Simulation summary

compound; space group; system; functional; remark; result
cubic zinc telluride; F4̄3m, no. 216; Cu interstitial at the (111) coherent twin boundary, a rotation twin, charge +1; PBEsol on r2SCAN geometries; not checked against measurements; minimum segregation energy over sites in the planar fault, for the side of the polar fault on which the defect has the lower energy, negative if bound to the fault -0.052 eV
hydroxylated monoclinic HfO2(-111), with 2.3 terminal OH and 2.3 bridging OH per nm²; -; "band of the bend of OH bonded to Hf (mixed with the torsion of OH bonded to Hf; the lower in wavenumber of 2 such; one mode per cell) at the reacting site after the step Mo(CO)6 → Mo(CO)5* + CO, 1.3 nm² cell"; DFT (PBEsol); "not checked against measurements; the product may have lower forms; less sure, as it couples to atoms that were held"; infrared band strength per cell for out-of-plane polarisation 6.3 km/mol